polar Pca2_1 Hf0.5Zr0.5O2(001) slab between the Ti faces of two TiN(111) electrodes shorted together, 8 cation planes thick, ordered alloy, rock-salt TiN strained to fit the film, abrupt single-domain model, polarization counted from cubic fluorite, polarized from bottom to top, with one added H atom between cation planes 5 and 6 from the bottom, one per 79 Å², neutral cell / r2SCAN+rVV10 (remark: not checked against measurements; the film became distorted at an interface) / formation energy of the added H (relative to H2 at 0 K, uncorrected) -0.04 eV / number of electrons that the defect gives the bottom electrode's own atoms (Bader) -0.04 / number of electrons that the defect gives the top electrode's own atoms (Bader) -0.03 / Bader charge of the added H -0.55 e